Task: estimate the DFT-r2SCAN result for the (H_i–La_Zr) defect complex in zircon (ZrSiO4) (charge 0) (remark: such values missed their lab check; the frozen core may make Si's shifts 10 to 20% too large).
Answer: initial-state Si 2p binding-energy shift from the perfect crystal (one atom 2.3 Å from the defect's centre) 0.38 eV and initial-state Si 2p binding-energy shift from the perfect crystal (one atom 2.9 Å from the defect's centre) -0.09 eV

Task: estimate the DFT-r2SCAN result for a pair made of the carbon self-interstitial and a vanadium-on-silicon substitution in 4H-silicon carbide (4H polytype, charge -1, on the Si site with 4 C at 1.88 to 1.89 Å and the C site with 4 Si at 1.89 Å) (remark: such values missed their lab check).
Answer: initial-state Si 2p binding-energy shift from the perfect crystal (mean over 3 atoms 3.3 Å from the defect's centre) -0.57 eV